A-site-ordered perovskite LaCu3Ru4O12, neutral La-site vacancy, La-rich by r²SCAN => ΔE_f 7.63 eV
Gd3MnI3 (space group P21/m, No. 11), (001) surface, I termination above I and Gd by r2SCAN+rVV10 => E_surf 0.19 J m-2
SrCu2O2 (space group I41/amd, No. 141), substitutional F on the O site, growth conditions most conducive to defect formation by r2SCAN with HSE06 band edges => formation energy with the Fermi level at midgap 2.71 eV
Mg4CdS5 (space group I-4m2), (1110) surface, ending in Mg4CdS5 over Mg4CdS5, from the bulk band edges by HSE06 => IP 6.99 eV
wurtzite GaN, complex of substitutional Zn on the Ga site and substitutional Sc on the Ga site by HSE06 (remark: shallow levels aren't counted) => highest stable charge state 0 e, most negative stable charge state -1 e
Cu2HfTe2Se (space group C2/m), Hf on Cu's site, site 4i at 0.05 0 0.16 by r2SCAN with HSE06 band edges => FWHM at 300 K of the luminescence from hole capture by a centre of charge 0 0.20 eV
MnSc2Se4 (space group Fd-3m, No. 227), neutral Se-site vacancy, Se-rich by r²SCAN => unrelaxed defect formation energy 4.63 eV
tetragonal double perovskite Sr2ZnWO6, (112) surface, 2 O termination above O by r²SCAN => E_surf 1.05 J m-2
4H-SiC, complex of substitutional B on the C site and substitutional B on the C site by r²SCAN => donor level (1+/0) above E_v -0.11 eV, acceptor level (0/1-) above E_v 0.72 eV, double acceptor level (1-/2-) above E_v 1.28 eV
c-Si, complex of a H interstitial defect and a C interstitial defect by r²SCAN => complex binding energy for (C_{i}–H_{i})^1+ from C_{i}^0 + H_{i}^1+ (isolated defects minus complex) 2.24 eV, complex binding energy for (C_{i}–H_{i})^0 from C_{i}^0 + H_{i}^0 (isolated defects minus complex) 2.55 eV, complex binding energy for (C_{i}–H_{i})^1- from C_{i}^0 + H_{i}^1- (isolated defects minus complex) 2.23 eV
Na3POS3 (space group Cmc21, No. 36), (010) surface, Na2S termination above NaS2 by r²SCAN => E_surf 0.17 J m-2
SrCaAu4 (space group P6/mmm, No. 191), (0001) surface, a half-occupied layer of Sr termination above 2 Au by r²SCAN => electron work function 2.22 eV
La3InO6 (space group Cmc21, No. 36), substitutional Mg on the La site, 8b (0.2 0.39 0.04), allowed μ_i giving the lowest defect E_form by r2SCAN with HSE06 band edges (remark: further charges may be stable) => formation energy with the Fermi level at midgap 1.69 eV
zinc-blende GaAs, complex of substitutional Sn on the Ga site and substitutional Se on the As site by r²SCAN => metastable double donor level (2+/1+) above E_v 0.81 eV, metastable donor level (1+/0) above E_v 0.83 eV
CuZnGaSe3 (space group Cm, No. 8), antisite Cu on the Zn sublattice, growth conditions most conducive to defect formation by r2SCAN with HSE06 band edges => ΔE_f(q = 0) with the Fermi energy at the VBM 0.05 eV, ΔE_f(q = -1) with the Fermi energy at the VBM 0.45 eV
BaYCuS3 (space group Cmcm), (100) surface, ending in BaYCuS3 over BaYCuS3, from the bulk band edges by HSE06 => IP 4.68 eV